DFT-PBEsol run on Sr-Ni-Ga compound SrNi₂Ga₂, (101)-oriented film, about 12 Å thick (on the ordered crystal's own axes), with Si for the outermost Ga finished: nearest-neighbor distance averaged over all atoms = 2.406 Å, thickness d from the bottommost to the topmost atom = 9.993 Å, separation between a replacement atom and the closest atom in the rest of the thin film = 2.201 Å
DFT-PBEsol run on Pd2NiAu in P4/mmm, Zn substituting for Au, 1 in 8 finished: unit cell dimension a = 2.769 Å, c-axis lattice parameter = 7.347 Å, mean dopant-site bond length (CN = 12) = 2.776 Å, change in average atomic volume = -0.782 %
TASK run on CsK₂Br₃ (cesium potassium bromide) in Immm (remark: doubtful) finished: direction-averaged hole mass m_h (harmonic mean) = 2.099 m₀
DFT-PBEsol run on Nb-Ru-Ni-Al compound NbRu₃Ni₂Al₄ in Amm2, (010) surface plane, 4.2 Å film finished: surface formation energy = 2.33 J m⁻²
DFT-HSE06 run on dinickel germanide (Ni₂Ge) in P6₃/mmc, substitutional Pd impurity at the Ni site (11-fold site), 1 in 24 finished: ΔE_sub = 0.09 eV
DD-PBE0 run on zinc germanate (Zn₂GeO₄) in I4₁/amd, substitutional Bi impurity at the Ge site, 1 in 4 finished: computed E_LUMO − E_HOMO = 0.000 eV
DFT-PBEsol run on Al₂NP in Cm finished: bulk modulus B = 126 GPa
r²SCAN+SOC run on Ag₃CdBi₈S₁₅ (silver cadmium bismuth sulfide) in Cm, far pair (remark: doubtful: it includes the strain energy of another functional's geometry) finished: pair interaction energy (negative = attractive) = 0.146 eV
DFT-r2SCAN run on Ca₂Pd₃NiAs₄ (calcium palladium nickel arsenide) in P4̄m2, neutral antisite Ni on the As sublattice (site 2 of 3), 30-atom cell finished: average outward displacement of the defect's nearest neighbors = 0.021 Å, largest displacement of a host atom = 0.463 Å
DFT (LDA) run on Co₂NiTe₆ (cobalt nickel telluride) in P3̄1m, nanosheet, 2 layers finished: average DOS within approximately ±0.2 eV of the Fermi level = 0.465 states/eV per atom
EAM (force field) run on Fe-Co-Pd compound Fe₅Co₄Pd in P4/m finished: bulk modulus B = 186 GPa
r²SCAN+D3(BJ) run on Ta2W2MoS10 in Cm finished: average interlayer distance d = 6.101 Å
DFT-r2SCAN run on Ti-Co-Pt-Ga compound TiCoPtGa, (100)-oriented film, about 10 Å thick, with Al for the outermost Ga finished: average DOS within approximately ±0.2 eV of the Fermi level = 0.695 states/eV per atom
DFT (LDA) run on Co3PdNi4 in R3m, Cu substituting for Ni (site 2 of 4), 25% Cu finished: average DOS within approximately ±0.4 eV of the Fermi level = 1.215 states/eV per atom, spin polarisation in the vicinity of the Fermi level = -52.52 %, total magnetic moment per cell = 6.752 μ_B, largest single-site spin moment (m_max) = 1.691 μ_B
PET-OMAD-S (machine-learned potential) run on InAl₃P₃Sb in R3m finished: atomic volume = 23.6 A^3/atom
r²SCAN+rVV10 run on WIrCo2 in Cmcm, (001) surface, 8.3 Å film finished: average DOS within approximately ±0.2 eV of the Fermi level = 0.781 states/eV per atom, spin polarisation in the vicinity of the Fermi level = -24.08 %, largest single-site spin moment (m_max) = 1.377 μ_B
HSEsol run on silver zinc phosphate (AgZnPO₄) in I4̄, (100) surface plane, 10.2 Å film finished: computed electronic band gap = 3.77 eV
PET-OMat-S (machine-learned potential) run on Ta2AlC MAX phase in P63/mmc, (10-10) surface, 8.0 Å film finished: surface formation energy = 2.79 J m⁻²
HSEsol run on MgTl₂SiTe₂Se₂ in C2 finished: m_e* = 0.31 m₀
DFT-PBEsol run on Fe3PtPd3Ni5 in Pm, neutral Pt-on-Fe antisite (next to 6 Ni, 4 Pd and 2 Pt), 24-atom cell, from the pure elements finished: formation energy E_f = 0.26 eV
DFT-r2SCAN run on ilmenite cadmium titanate in R3̄ finished: median optical transition energy = 6.749 eV
DFT-r2SCAN run on SrCa₄Bi₂O₂ (strontium calcium bismuth oxide) in Pmm2 finished: mean interatomic distance between calcium and its 2 nearest neighbouring atoms = 2.404 Å
SG4 run on Nb-V-Mo compound NbV₆Mo₂, (001)-oriented film, about 9 Å thick (on the ordered crystal's own axes), with Ta for the outermost V finished: average DOS within approximately ±0.2 eV of the Fermi level = 1.315 states/eV per atom
DFT-PBEsol run on V-Rh-Ga compound VRh₃Ga₂ in P4/mmm, (110) surface plane, 4.0 Å film finished: surface formation energy = 2.11 J m⁻²
MACE-MPA-0 (machine-learned potential) run on Rh2AgSi in P4/mmm, (110) surface, 6.1 Å film finished: surface formation energy = 1.54 J m⁻²
DFT-r2SCAN run on Sr-Mg-La-In compound SrMgLaIn in P4mm, (110) surface plane, 11.1 Å film finished: average DOS within approximately ±0.2 eV of the Fermi level = 0.920 states/eV per atom
PBEsol+SOC run on Pt-Al compound Pt₃Al in Pm3̄m finished: average DOS within approximately ±0.4 eV of the Fermi level = 0.596 states/eV per atom
DFT-HSE06 run on PtCuAl in P-3m1, (11-20) surface, 4.2 Å film finished: work function φ = 4.71 eV
AM05 run on K₂HfTaO₆ (potassium hafnium tantalum oxide) in Fm3̄m, substitutional Cs impurity at the K site, 1 in 8 (remark: doubtful: it includes the strain energy of another functional's geometry) finished: ΔE_sub = 1.13 eV
DFT-r2SCAN run on In-Ga-Sn compound InGaSn₂ in P4/mmm (remark: doubtful: the k-mesh, or the interpolation on it, may be too coarse) finished: average DOS within approximately ±0.4 eV of the Fermi level = 0.373 states/eV per atom
DFT-r2SCAN run on fergusonite lutetium niobate, substitutional Pd impurity at the Lu site, 1 in 4 finished: computed E_LUMO − E_HOMO = 0.842 eV
DFT-r2SCAN run on CaGeN in P4/nmm, neutral antisite Ge on the Ca sublattice, 24-atom cell finished: average outward displacement of the defect's nearest neighbors = 0.022 Å, largest displacement of a host atom = 0.120 Å